DFT results

With PET-MAD-S 1.6 (machine-learned potential), we obtain for PbSn2Se3 [P-3m1] a volume per atom of 28.2 Å^3/atom.
With PBE, we obtain for HfTi4MnNi6 [P-3m1] an E_form of -0.28 eV per atom.
Calculations on ScGaAl2N4 [Pm] with PBE (remark: doubtful) yield a harmonic average of the effective mass of holes over crystal directions of 1.528 m₀.
Calculations on ordered Ge0.5Si0.5C [P3m1] with PET-MAD-S 1.6 (machine-learned potential) yield a volume per atom of 11.1 Å^3/atom.
With PBE0@PBE, we obtain for WMoSSe3 [P3m1] (-1% (0001) biaxial strain) a theoretical direct band gap of 2.934 eV.
With LDA, we obtain for Ca2AsVO6 [I4/m] a magnetic moment per atom of 0.19 μB per atom.
With LDA, we obtain for Mn3AuZn2 [P-3m1] a magnetic moment per atom of 1.61 μB per atom.
Calculations on PrN [Fm-3m] (+1% biaxial strain in the (001) plane, other dimensions held) with r2SCAN yield a density of states within about 0.2 eV of the Fermi energy of 3.422 states/eV per atom, an average Fermi velocity of 0.452 10⁵ m/s, a DOS spin polarization near E_F of 97.51 %, a maximum local spin moment of 1.796 μB, an E(ε) − E(0) of 14.29 meV per atom and an average in-plane normal stress (+ tensile, − compressive) of 6.229 GPa.